Calculated properties

[r2SCAN] tetragonal Sr5Au2Ga (I4/mcm, tetragonal): magnitude of C_Q(Ga) = 2.53 MHz, highest Ga NQR frequency = 1.26 MHz
[HSE06 + spin-orbit coupling] monoclinic Ge5Te4Se (C2/m, monoclinic), holes: Seebeck coefficient S at T = 300 K and doping concentration 1e+21 cm⁻³ = 36 uV/K
[r2SCAN+rVV10] 1L-SnSe in contact with Co(0001) (remark: the sheet didn't stay whole): monolayer–substrate separation = 2.065 angstrom
[r2SCAN + spin-orbit coupling] Mn3Ni9Ga4 (P4/mmm): magnetic anisotropy energy density = -0.35 MJ/m³, magnetic anisotropy energy (MAE) = -0.034 meV per magnetic atom
[r2SCAN + spin-orbit coupling] monoclinic Hf2MnGa2 (C2/m, monoclinic): Mn orbital magnetic moment (spin quantization axis along [302]) = -0.014 Bohr magnetons, Mn orbital moment for magnetization along the b axis = -0.015 Bohr magnetons
[r2SCAN with HSE06 band edges] CsScMo2O8 (P-3m1), Ba on Cs's site, in the growth that favours it most (remark: further charges may be stable): defect formation enthalpy with the Fermi energy at midgap = -0.11 eV
[r2SCAN with HSE06 band edges] niocalite Ca7NbSi4O17F, O_F, in the growth limit that most favours this defect: E_form at the VBM (q = +1) = 0.20 eV, E_form at the VBM (q = 0) = 1.25 eV, E_form at the VBM (q = -1) = 2.95 eV
[r2SCAN] hexagonal Hf3CuAu2Al3 (P-62m, hexagonal), 197Au Mössbauer spectroscopy: QS(Au) = -2.51 mm/s, principal component of the electric field gradient at the gold site = -23.6 ×10²¹ V/m², η_Q(Au) = 0.00
[r2SCAN] tetragonal Cu2HgS (I-42d, tetragonal): magnitude of C_Q(Hg) = 31.7 MHz, highest Hg NQR frequency = 15.9 MHz
[HSE06 + spin-orbit coupling] hexagonal KNbS2 (P63/mmc, hexagonal): n_i at 600 K = 3.6e+14 cm^-3
[r2SCAN] amorphous Ti39Al30W25Ta6 (remark: a learned potential made the glass; the density missed its lab check): Young's modulus = 123.181 GPa
[HSE06] rhombohedral BiScTe3 (R3m, rhombohedral), Te_Bi: (+/0) thermodynamic transition level above the valence band edge = 0.36 eV, (+/0) thermodynamic transition level below the conduction band edge = 0.92 eV, (0/-) thermodynamic transition level above the valence band edge = 0.50 eV, (0/-) thermodynamic transition level below the conduction band edge = 0.79 eV, (-/3-) thermodynamic transition level above the valence band edge = 0.55 eV, (-/3-) thermodynamic transition level below the conduction band edge = 0.74 eV
[r2SCAN+rVV10 with HSE06 band edges] cubic YN(100) grown on tetragonal AlInP2(001) [zincblende (100)] (remark: this method missed its lab check): valence band lineup (YN measured from AlInP2) = -0.51 eV
[r2SCAN] rhombohedral BiZn2SbO6 (R3, rhombohedral): rms displacement of Bi along c at 298 K = 0.080 angstrom, root-mean-square displacement of bismuth perpendicular to the c axis at 298 K = 0.085 angstrom, rms displacement of Zn along c at 298 K = 0.140 angstrom, root-mean-square displacement of zinc perpendicular to the c axis at 298 K = 0.078 angstrom, rms displacement of Sb along c at 298 K = 0.083 angstrom, root-mean-square displacement of antimony perpendicular to the c axis at 298 K = 0.059 angstrom
[r2SCAN] BaTc2F11 (I4/mcm): calculated smallest valence-to-conduction band separation at the same k-point = 0.15 eV
[r2SCAN] orthorhombic Zr2TiN (Immm, orthorhombic): first (lowest) plasmon energy = 16.62 eV, spectral width of the indefinite-permittivity range = 0.08 eV